DFT results

formula; space group; case; method; remark; result
Zn6Te5Se; P31m; -; LDA; -; cell volume per atom 26.9 A^3/atom
BaAl2SnO6; R32; under 3 GPa pressure; GGA-PBEsol; doubtful: the gap is so narrow that the bands may be inverted; directional harmonic mean hole mass ⟨1/m_h*⟩⁻¹ 0.975 mₑ
Cs2AuSbI6; P4/mmm; -; PET-MAD-S 1.6 (machine-learned potential); -; K_0 20 GPa
AlN; -; [0001]–[11-20] shear strain: +2.4%; GLLB-SC; -; effective mass of electrons 0.32 mₑ
NbCr2Si6; C222; (001) in-plane biaxial strain of +1%; GGA-PBE; -; "lattice parameter along the a axis 4.655 Å; cell parameter along the b axis 7.962 Å; c lattice constant 6.398 Å; mass per unit volume 5.118 g/cm³; mean nearest-neighbour (NN) spacing 2.483 Å; shortest bond length from Cr to its first coordination sphere 2.451 Å"
wurtzite AlP; -; -; GGA-PBEsol; -; cell volume per atom 20.4 A^3/atom
LuCl3; P63/m; -; GGA-PBEsol; -; cell volume per atom 23.7 A^3/atom
MnFe2Co8Ni; Cmm2; -; MEAM (force field); -; K_0 198 GPa